Calculated properties

Cu(111) (clean surface), reaction HfCl4 → HfCl3* + Cl* at a full inhibitor layer of butylamine (bound by BuNH2 → C4H10N* + ½ H2; 6.1 per nm²), 1.48 nm² cell, gas at 10 Pa
functional: transition-state theory on r²SCAN+rVV10
remark: not checked against measurements; an inhibitor lifts off the surface, over an unknown barrier; from a constrained structure, not a true saddle; includes a rearrangement of the surface; the inhibitors move aside, over an unknown barrier; the top may be a constrained point on the way into the layer; with estimated vibrations
Arrhenius activation energy at 250 °C, relative to the adsorbed state: 0.76 eV
log10 of the pre-exponential factor for the reaction from the adsorbed state in s⁻¹ at 250 °C: 12.1
log k (base 10, k in s⁻¹) for the surface reaction from the adsorbed state at 250 °C: 4.7
log10 of the reactive sticking probability at 250 °C: -10.0

bare W(110), reaction Mo(MeCp)(CO)2(NO) → O* + C8H7MoNO2* (Mo(MeCp)(CO)2(NO) = dicarbonyl(methylcyclopentadienyl)(nitrosyl)molybdenum) at a full inhibitor layer of butanethiol (bound by BuSH → C4H9S* + ½ H2; 6.1 per nm²), less one molecule per cell,, 1.48 nm² cell, gas at 10 Pa
functional: transition-state theory on optB88-vdW//r²SCAN+rVV10
remark: not checked against measurements; from a constrained structure, not a true saddle; the inhibitors move aside, over an unknown barrier; the reference layer relaxed to a lower form; the top may be a constrained point on the way into the layer; with estimated vibrations
log k (base 10, k in s⁻¹) for the surface reaction from the adsorbed state at 250 °C: -7.9

amorphous SiO2 with 4.1×10¹⁴ OH/cm², reaction C8H18O3P* + H2 → OctPO3H2 + H* at a full inhibitor layer of octylphosphonic acid (bound by OctPO3H2 + OH* → PC8H18O3* + H2O; 4.1 per nm²), 1.45 nm² cell
functional: ωB97M-V//r²SCAN+rVV10
remark: r2SCAN+rVV10 missed its lab check on layers' densities and losses; one patch of a glass that a learned potential made; the reference surface relaxed to a lower form; the slab has a lower form
reaction barrier from the adsorbed state: 1.82 eV
apparent barrier (transition state vs. separated reactants): 1.74 eV
adsorbed-product state energy with respect to the isolated reactants: 1.01 eV
net reaction energy with reactants and products at infinite separation: 2.45 eV
product desorption energy: 1.44 eV

disordered RuO2/Ru(0001) with 3.8 OH nm⁻², a stand-in for ruthenium's native oxide, reaction hexyne → C6H10* (in which its C bonds to the surface's O; hexyne = 3-hexyne), 1.57 nm² cell, gas at 10 Pa
functional: transition-state theory on r²SCAN+rVV10
remark: this method missed its lab check on sticking probabilities; one patch of a glass that a learned potential made; with estimated vibrations
log10 of the pre-exponential factor for the reaction from the adsorbed state in s⁻¹ at 250 °C: 14.0
log k (base 10, k in s⁻¹) for the surface reaction from the adsorbed state at 250 °C: 2.5

bare Co(0001), reaction C5H7O2* + H2O → Hacac + OH* at a full inhibitor layer of acetylacetone (enol) (bound by Hacac → C5H7O2* + ½ H2; 2.7 per nm²), 1.47 nm² cell, gas at 10 Pa
functional: transition-state theory on rev-vdW-DF2//r²SCAN+rVV10
remark: r2SCAN+rVV10 missed its lab check on layers' densities and losses; a higher saddle may lie on the way
Arrhenius activation energy at 250 °C, relative to the adsorbed state: 0.64 eV
log k (base 10, k in s⁻¹) for the surface reaction from the adsorbed state at 250 °C: 4.6
log10 of the back-reaction rate constant in s⁻¹ at 250 °C: 12.8
log10 of the reactive sticking probability at 250 °C: -7.9

TiN(111), with a full layer of O in the places of the next N, and H on one O in three, Mo(C6H6)2 adsorbed, 0.93 nm² cell
functional: transition-state theory on optB88-vdW//r²SCAN+rVV10
remark: not checked against measurements; a structure isn't fully relaxed
Arrhenius activation energy for molecular desorption (250 °C): 0.98 eV
log10[k_des,mol (s⁻¹)] at 150 °C: 4.9
log10[k_des,mol (s⁻¹)] at 250 °C: 7.1
log10[k_des,mol (s⁻¹)] at 350 °C: 8.6
log10[k_des,mol (s⁻¹)] at 450 °C: 9.7

bare Mo(110), reaction C2F3O* + H2 → C2HF3O + H* at a full inhibitor layer of CF3COOH (bound by CF3COOH → C2OF3* + O* + ½ H2; 3.9 per nm²), 1.54 nm² cell
functional: r²SCAN+rVV10
remark: this method missed its lab check on layers' densities and losses; a lower path may exist
apparent barrier (transition state vs. separated reactants): 0.15 eV
largest barrier from a minimum on the path itself: 0.10 eV

amorphous HfO2 with 6.7 OH per nm², reaction [C2H4S2]H* + HfCl4 → [C2H4S2]HfCl3* + HCl at a full inhibitor layer of 1,2-ethanedithiol (bound by ethanedithiol + OH* → C2H5S2* + H2O; 3.3 per nm²), less one molecule per cell,, 1.19 nm² cell
functional: r²SCAN+rVV10
remark: not checked against measurements; one patch of a glass that a learned potential made
apparent barrier (transition state vs. separated reactants): -0.14 eV
reaction barrier from the adsorbed state: 1.15 eV
adsorbed-product state energy with respect to the isolated reactants: -0.67 eV
net reaction energy with reactants and products at infinite separation: -0.07 eV

Ru(0001) with O adatoms occupying 25% of the hcp hollow sites in a (2×2) array, bis(ethylcyclopentadienyl)ruthenium adsorbed on a full inhibitor layer of butanethiol (bound by BuSH → C4H9S* + ½ H2; 5.7 per nm²), less one molecule per cell,, 1.76 nm² cell, gas at 10 Pa
functional: transition-state theory on r²SCAN+rVV10
remark: not checked against measurements; the reference layer relaxed to a lower form; with estimated vibrations
log10 of the equilibrium fractional coverage by the intact molecule at 250 °C, ignoring reactions: -9.4

bare cubic TaN(100), distorted, HfCl4 adsorbed, 1.54 nm² cell
functional: RPBE//r²SCAN+rVV10
remark: not checked against measurements; its electronic state is in doubt; the ideal slab's distortion is peculiar to this cell
energy change on adsorption of the intact molecule (negative if bound): -1.54 eV

Ir(111) (clean surface), reaction MoO2Cl2 → MoO2Cl* + Cl* at a full inhibitor layer of butanethiol (bound by BuSH → C4H9S* + ½ H2; 5.7 per nm²), less one molecule per cell,, 1.59 nm² cell, gas at 10 Pa
functional: transition-state theory on optB88-vdW//r²SCAN+rVV10
remark: not checked against measurements; from a constrained structure, not a true saddle; the adsorbed precursor is ionized, so this holds only at about one per cell; the top may be a constrained point on the way into the layer; with estimated vibrations
Arrhenius activation energy at 400 °C, relative to the adsorbed state: 0.58 eV
log k (base 10, k in s⁻¹) for the surface reaction from the adsorbed state at 400 °C: 7.8
log10(r_fwd / s⁻¹) per site at 400 °C, reverse reaction neglected: 2.8

amorphous MoO3 surface bearing 4.1 OH groups per square nanometer, a model of the native oxide on Mo metal, reaction [C4H10O3P]* + Ru(tmm)(CO)3 → [C4H10O3P]Ru(tmm)(CO)2* + CO (Ru(tmm)(CO)3 = tricarbonyl(trimethylenemethane)ruthenium) at a full inhibitor layer of butylphosphonic acid (bound by BuPO3H2 + OH* → PC4H10O3* + H2O; 3.4 per nm²), less one molecule per cell,, 1.46 nm² cell
functional: optB88-vdW//r²SCAN+rVV10
remark: not checked against measurements; a structure isn't fully relaxed; from a constrained structure, not a true saddle; its electronic state is in doubt; may be too low, as electrons probably enter the slab's coarsely sampled conduction band; one patch of a glass that a learned potential made; the reference layer relaxed to a lower form
apparent barrier (transition state vs. separated reactants): 1.01 eV
reaction barrier from the adsorbed state: 1.89 eV

hydroxylated m-ZrO2(-111) with 4.5 bridging OH/nm², reaction Ru(acac)3 → Ru(acac)2* + acac* (Ru(acac)3 = tris(acetylacetonato)ruthenium), 1.33 nm² cell
functional: rev-vdW-DF2//r²SCAN+rVV10
remark: r2SCAN+rVV10 missed its lab check on barriers
apparent barrier (transition state vs. separated reactants): -0.07 eV

bare C54 TiSi2(001) surface, MoCl5 adsorbed on a full inhibitor layer of bis(dimethylamino)dimethylsilane (bound by SiMe2(NMe2)2 → SiC4H12N* + C2H6N*; 1.3 per nm²), less one molecule per cell,, 1.57 nm² cell
functional: transition-state theory on r²SCAN+rVV10
remark: not checked against measurements; the slab has a lower form; with estimated vibrations
Arrhenius activation energy for molecular desorption (400 °C): 7.73 eV
log10 of the prefactor of molecular desorption in s⁻¹ at 400 °C: 19.4
log10[k_des,mol (s⁻¹)] at 250 °C: -55.2
log10[k_des,mol (s⁻¹)] at 400 °C: -38.5
log10[k_des,mol (s⁻¹)] at 550 °C: -28.0

w-CoO(0001) with a bridging OH density of 5.7 × 10¹⁴ cm⁻² (Co native oxide model), reaction O-H* + Mo(NtBu)2(NMe2)2 → O-Mo(NtBu)(NHtBu)(NMe2)2* (Mo(NtBu)2(NMe2)2 = bis(tert-butylimido)bis(dimethylamido)molybdenum), 1.40 nm² cell
functional: HSE06-D3(BJ)//r²SCAN+rVV10
remark: not checked against measurements
adsorbed-product state energy with respect to the isolated reactants: -1.73 eV

bare WC(0001), ending in W, reaction HfCl4 → HfCl3* + Cl* at a full inhibitor layer of aniline (bound by aniline → C6H6N* + ½ H2; 3.4 per nm²), less one molecule per cell,, 0.88 nm² cell, gas at 10 Pa
functional: transition-state theory on optB88-vdW//r²SCAN+rVV10
remark: not checked against measurements; from a constrained structure, not a true saddle; the layer has a lower form; with estimated vibrations
log10 of the back-reaction rate constant in s⁻¹ at 250 °C: 11.0
log10 of the reactive sticking probability at 250 °C: 0.0